First-principles data

We ran r2SCAN+rVV10 on the etch step *CuBr + *Br → CuBr2(g) (the Cu is an adatom, and takes Br from the terrace) on Cu(111) at a terrace loading of 1.1 Br/nm² (surface area of 0.88 nm² per cell) (remark: not checked against measurements; a higher saddle may lie on the way; the open-shell product is less sure) and found that its overall barrier height with desorption, max(Ej − Ei) for state j after state i is 3.51 eV. We ran vdW-DF2 on octafluorocyclobutane adsorbed on Ru(0001), with a quarter layer of O in hcp hollows (2×2) (not dissociated, surface concentration 0.99E14 cm-2) (remark: not checked against measurements) and found that its E_ads (negative for stable adsorption) is -0.36 eV.